First-principles data

gaseous MoHCp(CO)3 (10 Pa in 100 Pa of N2) was studied in unimolecular rate theory on ωB97M(2)//PBE0-D3(BJ) (remark: the same calculation in ωB97M-V missed its lab check on main-group rates; a ground state's spin is unsure), where its upper-limit log10 k_tot (k_tot in s⁻¹), single-step unimolecular dissociation, all channels, 100 °C equals -12.3, its upper-limit log10 k_tot (k_tot in s⁻¹), single-step unimolecular dissociation, all channels, 200 °C equals -6.0, its upper-limit log10 k_tot (k_tot in s⁻¹), single-step unimolecular dissociation, all channels, 300 °C equals -1.8, its upper-limit log10 k_tot (k_tot in s⁻¹), single-step unimolecular dissociation, all channels, 400 °C equals 1.1 and its temperature where the upper bound to the summed rate of one-step unimolecular decomposition pathways equals 0.01 s⁻¹ equals 295 °C.
Within unimolecular rate theory on CCSD(T)//PBE0-D3(BJ), gaseous Al(CH3)I2 (10 Pa in 100 Pa of N2) (remark: the same calculation in ωB97M-V missed its lab check on main-group rates) is found to have an upper-limit log10 k_tot (k_tot in s⁻¹), single-step unimolecular dissociation, all channels, 100 °C of -28.4, an upper-limit log10 k_tot (k_tot in s⁻¹), single-step unimolecular dissociation, all channels, 200 °C of -18.8, an upper-limit log10 k_tot (k_tot in s⁻¹), single-step unimolecular dissociation, all channels, 300 °C of -12.7, an upper-limit log10 k_tot (k_tot in s⁻¹), single-step unimolecular dissociation, all channels, 400 °C of -8.5 and a temperature where the upper bound to the summed rate of one-step unimolecular decomposition pathways equals 0.01 s⁻¹ of 680 °C.
Within unimolecular rate theory on r2SCAN-D4//PBE0-D3(BJ), gaseous Cu(P(CH3)3)(acac) (10 Pa in 100 Pa of N2, acac: acetylacetonate) (remark: the same calculation in ωB97M-V missed its lab check on main-group rates) is found to have an upper-limit log10 k_tot (k_tot in s⁻¹), single-step unimolecular dissociation, all channels, 100 °C of -10.5, an upper-limit log10 k_tot (k_tot in s⁻¹), single-step unimolecular dissociation, all channels, 200 °C of -4.5, an upper-limit log10 k_tot (k_tot in s⁻¹), single-step unimolecular dissociation, all channels, 300 °C of -0.6, an upper-limit log10 k_tot (k_tot in s⁻¹), single-step unimolecular dissociation, all channels, 400 °C of 2.1 and a temperature where the upper bound to the summed rate of one-step unimolecular decomposition pathways equals 0.01 s⁻¹ of 260 °C.
gaseous CH3CH(CH3)NHCCH (10 Pa in 100 Pa of N2) was studied in unimolecular rate theory on ωB97M-V//PBE0-D3(BJ) (remark: this method missed its lab check on main-group rates; faster routes may be missing), where its upper-limit log10 k_tot (k_tot in s⁻¹), single-step unimolecular dissociation, all channels, 100 °C equals -19.8, its upper-limit log10 k_tot (k_tot in s⁻¹), single-step unimolecular dissociation, all channels, 200 °C equals -11.4, its upper-limit log10 k_tot (k_tot in s⁻¹), single-step unimolecular dissociation, all channels, 300 °C equals -6.0, its upper-limit log10 k_tot (k_tot in s⁻¹), single-step unimolecular dissociation, all channels, 400 °C equals -2.1 and its temperature where the upper bound to the summed rate of one-step unimolecular decomposition pathways equals 0.01 s⁻¹ equals 405 °C.
gaseous CF2CO (10 Pa in 100 Pa of N2) was studied in unimolecular rate theory on CCSD(T)//PBE0-D3(BJ) (remark: the same calculation in ωB97M-V missed its lab check on main-group rates; faster routes may be missing), where its upper-limit log10 k_tot (k_tot in s⁻¹), single-step unimolecular dissociation, all channels, 100 °C equals 7.0, its upper-limit log10 k_tot (k_tot in s⁻¹), single-step unimolecular dissociation, all channels, 200 °C equals 6.9, its upper-limit log10 k_tot (k_tot in s⁻¹), single-step unimolecular dissociation, all channels, 300 °C equals 6.9 and its upper-limit log10 k_tot (k_tot in s⁻¹), single-step unimolecular dissociation, all channels, 400 °C equals 6.8.
Within unimolecular rate theory on ωB97M-V//PBE0-D3(BJ), gaseous WOI4 (10 Pa in 100 Pa of N2) (remark: this method missed its lab check on main-group rates; unsure, as CCSD(T) disagrees) is found to have an upper-limit log10 k_tot (k_tot in s⁻¹), single-step unimolecular dissociation, all channels, 100 °C of 2.3, an upper-limit log10 k_tot (k_tot in s⁻¹), single-step unimolecular dissociation, all channels, 200 °C of 4.0, an upper-limit log10 k_tot (k_tot in s⁻¹), single-step unimolecular dissociation, all channels, 300 °C of 5.0 and an upper-limit log10 k_tot (k_tot in s⁻¹), single-step unimolecular dissociation, all channels, 400 °C of 5.6.
gaseous MoOF4 (10 Pa in 100 Pa of N2) was studied in unimolecular rate theory on PBE0-D3(BJ) (remark: the same calculation in ωB97M-V missed its lab check on main-group rates), where its upper-limit log10 k_tot (k_tot in s⁻¹), single-step unimolecular dissociation, all channels, 100 °C equals -39.7, its upper-limit log10 k_tot (k_tot in s⁻¹), single-step unimolecular dissociation, all channels, 200 °C equals -27.4, its upper-limit log10 k_tot (k_tot in s⁻¹), single-step unimolecular dissociation, all channels, 300 °C equals -19.6 and its upper-limit log10 k_tot (k_tot in s⁻¹), single-step unimolecular dissociation, all channels, 400 °C equals -14.3.
Within unimolecular rate theory on PBE0-D3(BJ), gaseous Al(MeCp)Cl2 (10 Pa in 100 Pa of N2) (remark: the same calculation in ωB97M-V missed its lab check on main-group rates) is found to have an upper-limit log10 k_tot (k_tot in s⁻¹), single-step unimolecular dissociation, all channels, 100 °C of -16.7, an upper-limit log10 k_tot (k_tot in s⁻¹), single-step unimolecular dissociation, all channels, 200 °C of -10.4, an upper-limit log10 k_tot (k_tot in s⁻¹), single-step unimolecular dissociation, all channels, 300 °C of -6.3, an upper-limit log10 k_tot (k_tot in s⁻¹), single-step unimolecular dissociation, all channels, 400 °C of -3.4 and a temperature where the upper bound to the summed rate of one-step unimolecular decomposition pathways equals 0.01 s⁻¹ of 460 °C.
gaseous SiF2 (10 Pa in 100 Pa of N2) was studied in unimolecular rate theory on PBE0-D3(BJ) (remark: the same calculation in ωB97M-V missed its lab check on main-group rates), where its upper-limit log10 k_tot (k_tot in s⁻¹), single-step unimolecular dissociation, all channels, 100 °C equals -76.3, its upper-limit log10 k_tot (k_tot in s⁻¹), single-step unimolecular dissociation, all channels, 200 °C equals -58.1, its upper-limit log10 k_tot (k_tot in s⁻¹), single-step unimolecular dissociation, all channels, 300 °C equals -46.3 and its upper-limit log10 k_tot (k_tot in s⁻¹), single-step unimolecular dissociation, all channels, 400 °C equals -38.0.
Within unimolecular rate theory on CCSD(T)//PBE0-D3(BJ), gaseous CH3C(O)NCH2 (10 Pa in 100 Pa of N2) (remark: the same calculation in ωB97M-V missed its lab check on main-group rates; faster routes may be missing) is found to have an upper-limit log10 k_tot (k_tot in s⁻¹), single-step unimolecular dissociation, all channels, 100 °C of -23.0, an upper-limit log10 k_tot (k_tot in s⁻¹), single-step unimolecular dissociation, all channels, 200 °C of -14.1, an upper-limit log10 k_tot (k_tot in s⁻¹), single-step unimolecular dissociation, all channels, 300 °C of -8.4, an upper-limit log10 k_tot (k_tot in s⁻¹), single-step unimolecular dissociation, all channels, 400 °C of -4.6 and a temperature where the upper bound to the summed rate of one-step unimolecular decomposition pathways equals 0.01 s⁻¹ of 495 °C.
gaseous cyclo[C(CH2)CHCHCHCH] (10 Pa in 100 Pa of N2) was studied in unimolecular rate theory on ωB97M(2)//PBE0-D3(BJ) (remark: the same calculation in ωB97M-V missed its lab check on main-group rates; faster routes may be missing), where its upper-limit log10 k_tot (k_tot in s⁻¹), single-step unimolecular dissociation, all channels, 100 °C equals -48.8, its upper-limit log10 k_tot (k_tot in s⁻¹), single-step unimolecular dissociation, all channels, 200 °C equals -34.8, its upper-limit log10 k_tot (k_tot in s⁻¹), single-step unimolecular dissociation, all channels, 300 °C equals -25.7 and its upper-limit log10 k_tot (k_tot in s⁻¹), single-step unimolecular dissociation, all channels, 400 °C equals -19.3.
gaseous CH3NC(CH3)NCH2 (10 Pa in 100 Pa of N2) was studied in unimolecular rate theory on CCSD(T)//PBE0-D3(BJ) (remark: the same calculation in ωB97M-V missed its lab check on main-group rates; faster routes may be missing), where its upper-limit log10 k_tot (k_tot in s⁻¹), single-step unimolecular dissociation, all channels, 100 °C equals -24.1, its upper-limit log10 k_tot (k_tot in s⁻¹), single-step unimolecular dissociation, all channels, 200 °C equals -14.9, its upper-limit log10 k_tot (k_tot in s⁻¹), single-step unimolecular dissociation, all channels, 300 °C equals -8.9, its upper-limit log10 k_tot (k_tot in s⁻¹), single-step unimolecular dissociation, all channels, 400 °C equals -4.7 and its temperature where the upper bound to the summed rate of one-step unimolecular decomposition pathways equals 0.01 s⁻¹ equals 485 °C.
gaseous WOCl (10 Pa in 100 Pa of N2) was studied in unimolecular rate theory on ωB97M(2)//PBE0-D3(BJ) (remark: the same calculation in ωB97M-V missed its lab check on main-group rates; spin-orbit coupling is treated only roughly; a ground state's spin is unsure), where its upper-limit log10 k_tot (k_tot in s⁻¹), single-step unimolecular dissociation, all channels, 100 °C equals -51.3, its upper-limit log10 k_tot (k_tot in s⁻¹), single-step unimolecular dissociation, all channels, 200 °C equals -38.4, its upper-limit log10 k_tot (k_tot in s⁻¹), single-step unimolecular dissociation, all channels, 300 °C equals -30.1 and its upper-limit log10 k_tot (k_tot in s⁻¹), single-step unimolecular dissociation, all channels, 400 °C equals -24.2.
gaseous MoBr4 (10 Pa in 100 Pa of N2) was studied in unimolecular rate theory on r2SCAN-D4//PBE0-D3(BJ) (remark: the same calculation in ωB97M-V missed its lab check on main-group rates), where its upper-limit log10 k_tot (k_tot in s⁻¹), single-step unimolecular dissociation, all channels, 100 °C equals -25.2, its upper-limit log10 k_tot (k_tot in s⁻¹), single-step unimolecular dissociation, all channels, 200 °C equals -16.7, its upper-limit log10 k_tot (k_tot in s⁻¹), single-step unimolecular dissociation, all channels, 300 °C equals -11.4, its upper-limit log10 k_tot (k_tot in s⁻¹), single-step unimolecular dissociation, all channels, 400 °C equals -7.8 and its temperature where the upper bound to the summed rate of one-step unimolecular decomposition pathways equals 0.01 s⁻¹ equals 680 °C.
Within unimolecular rate theory on ωB97M-V//PBE0-D3(BJ), gaseous H2O2 (10 Pa in 100 Pa of N2) (remark: this method missed its lab check on main-group rates; faster routes may be missing) is found to have an upper-limit log10 k_tot (k_tot in s⁻¹), single-step unimolecular dissociation, all channels, 100 °C of -17.8, an upper-limit log10 k_tot (k_tot in s⁻¹), single-step unimolecular dissociation, all channels, 200 °C of -11.9, an upper-limit log10 k_tot (k_tot in s⁻¹), single-step unimolecular dissociation, all channels, 300 °C of -8.1, an upper-limit log10 k_tot (k_tot in s⁻¹), single-step unimolecular dissociation, all channels, 400 °C of -5.5 and a temperature where the upper bound to the summed rate of one-step unimolecular decomposition pathways equals 0.01 s⁻¹ of 605 °C.
gaseous Si3H8 (10 Pa in 100 Pa of N2) was studied in unimolecular rate theory on r2SCAN-D4//PBE0-D3(BJ) (remark: the same calculation in ωB97M-V missed its lab check on main-group rates), where its upper-limit log10 k_tot (k_tot in s⁻¹), single-step unimolecular dissociation, all channels, 100 °C equals -16.0, its upper-limit log10 k_tot (k_tot in s⁻¹), single-step unimolecular dissociation, all channels, 200 °C equals -8.9, its upper-limit log10 k_tot (k_tot in s⁻¹), single-step unimolecular dissociation, all channels, 300 °C equals -4.2, its upper-limit log10 k_tot (k_tot in s⁻¹), single-step unimolecular dissociation, all channels, 400 °C equals -1.1 and its temperature where the upper bound to the summed rate of one-step unimolecular decomposition pathways equals 0.01 s⁻¹ equals 365 °C.
gaseous cyclo[C(CHCH2)CHCHCHCHCH] (10 Pa in 100 Pa of N2) was studied in unimolecular rate theory on PBE0-D3(BJ) (remark: the same calculation in ωB97M-V missed its lab check on main-group rates; faster routes may be missing), where its upper-limit log10 k_tot (k_tot in s⁻¹), single-step unimolecular dissociation, all channels, 100 °C equals -40.6, its upper-limit log10 k_tot (k_tot in s⁻¹), single-step unimolecular dissociation, all channels, 200 °C equals -28.5, its upper-limit log10 k_tot (k_tot in s⁻¹), single-step unimolecular dissociation, all channels, 300 °C equals -20.5 and its upper-limit log10 k_tot (k_tot in s⁻¹), single-step unimolecular dissociation, all channels, 400 °C equals -14.9.
Within unimolecular rate theory on ωB97M(2)//PBE0-D3(BJ), gaseous Ir(acac)(cod) (10 Pa in 100 Pa of N2, acac: acetylacetonate, cod: 1,5-cyclooctadiene) (remark: the same calculation in ωB97M-V missed its lab check on main-group rates; faster routes may be missing) is found to have an upper-limit log10 k_tot (k_tot in s⁻¹), single-step unimolecular dissociation, all channels, 100 °C of -23.9, an upper-limit log10 k_tot (k_tot in s⁻¹), single-step unimolecular dissociation, all channels, 200 °C of -14.2, an upper-limit log10 k_tot (k_tot in s⁻¹), single-step unimolecular dissociation, all channels, 300 °C of -7.9, an upper-limit log10 k_tot (k_tot in s⁻¹), single-step unimolecular dissociation, all channels, 400 °C of -3.5 and a temperature where the upper bound to the summed rate of one-step unimolecular decomposition pathways equals 0.01 s⁻¹ of 440 °C.
gaseous Co(CH2CHCH2)(CO)3 (10 Pa in 100 Pa of N2) was studied in unimolecular rate theory on PBE0-D3(BJ) (remark: the same calculation in ωB97M-V missed its lab check on main-group rates), where its upper-limit log10 k_tot (k_tot in s⁻¹), single-step unimolecular dissociation, all channels, 100 °C equals 2.8, its upper-limit log10 k_tot (k_tot in s⁻¹), single-step unimolecular dissociation, all channels, 200 °C equals 4.9, its upper-limit log10 k_tot (k_tot in s⁻¹), single-step unimolecular dissociation, all channels, 300 °C equals 5.8 and its upper-limit log10 k_tot (k_tot in s⁻¹), single-step unimolecular dissociation, all channels, 400 °C equals 6.3.
Within unimolecular rate theory on PBE0-D3(BJ), gaseous CH3NCH2 (10 Pa in 100 Pa of N2) (remark: the same calculation in ωB97M-V missed its lab check on main-group rates; faster routes may be missing) is found to have an upper-limit log10 k_tot (k_tot in s⁻¹), single-step unimolecular dissociation, all channels, 100 °C of -24.8, an upper-limit log10 k_tot (k_tot in s⁻¹), single-step unimolecular dissociation, all channels, 200 °C of -16.3, an upper-limit log10 k_tot (k_tot in s⁻¹), single-step unimolecular dissociation, all channels, 300 °C of -10.9, an upper-limit log10 k_tot (k_tot in s⁻¹), single-step unimolecular dissociation, all channels, 400 °C of -7.1 and a temperature where the upper bound to the summed rate of one-step unimolecular decomposition pathways equals 0.01 s⁻¹ of 620 °C.
gaseous CH3CH(CH3)NCHCH3 (10 Pa in 100 Pa of N2) was studied in unimolecular rate theory on ωB97M-V//PBE0-D3(BJ) (remark: this method missed its lab check on main-group rates; faster routes may be missing), where its upper-limit log10 k_tot (k_tot in s⁻¹), single-step unimolecular dissociation, all channels, 100 °C equals -23.1, its upper-limit log10 k_tot (k_tot in s⁻¹), single-step unimolecular dissociation, all channels, 200 °C equals -13.9, its upper-limit log10 k_tot (k_tot in s⁻¹), single-step unimolecular dissociation, all channels, 300 °C equals -8.0, its upper-limit log10 k_tot (k_tot in s⁻¹), single-step unimolecular dissociation, all channels, 400 °C equals -3.8 and its temperature where the upper bound to the summed rate of one-step unimolecular decomposition pathways equals 0.01 s⁻¹ equals 455 °C.
gaseous Ir(C2H4)2Cp (10 Pa in 100 Pa of N2) was studied in unimolecular rate theory on r2SCAN-D4//PBE0-D3(BJ) (remark: the same calculation in ωB97M-V missed its lab check on main-group rates), where its upper-limit log10 k_tot (k_tot in s⁻¹), single-step unimolecular dissociation, all channels, 100 °C equals -10.6, its upper-limit log10 k_tot (k_tot in s⁻¹), single-step unimolecular dissociation, all channels, 200 °C equals -4.5, its upper-limit log10 k_tot (k_tot in s⁻¹), single-step unimolecular dissociation, all channels, 300 °C equals -0.4, its upper-limit log10 k_tot (k_tot in s⁻¹), single-step unimolecular dissociation, all channels, 400 °C equals 2.3 and its temperature where the upper bound to the summed rate of one-step unimolecular decomposition pathways equals 0.01 s⁻¹ equals 255 °C.
Within unimolecular rate theory on PBE0-D3(BJ), gaseous MoOCl2 (10 Pa in 100 Pa of N2) (remark: the same calculation in ωB97M-V missed its lab check on main-group rates) is found to have an upper-limit log10 k_tot (k_tot in s⁻¹), single-step unimolecular dissociation, all channels, 100 °C of -45.4, an upper-limit log10 k_tot (k_tot in s⁻¹), single-step unimolecular dissociation, all channels, 200 °C of -33.1, an upper-limit log10 k_tot (k_tot in s⁻¹), single-step unimolecular dissociation, all channels, 300 °C of -25.2 and an upper-limit log10 k_tot (k_tot in s⁻¹), single-step unimolecular dissociation, all channels, 400 °C of -19.7.
Within unimolecular rate theory on ωB97M-V//PBE0-D3(BJ), gaseous SiF3CH3 (10 Pa in 100 Pa of N2) (remark: this method missed its lab check on main-group rates) is found to have an upper-limit log10 k_tot (k_tot in s⁻¹), single-step unimolecular dissociation, all channels, 100 °C of -42.3, an upper-limit log10 k_tot (k_tot in s⁻¹), single-step unimolecular dissociation, all channels, 200 °C of -29.4, an upper-limit log10 k_tot (k_tot in s⁻¹), single-step unimolecular dissociation, all channels, 300 °C of -21.1 and an upper-limit log10 k_tot (k_tot in s⁻¹), single-step unimolecular dissociation, all channels, 400 °C of -15.2.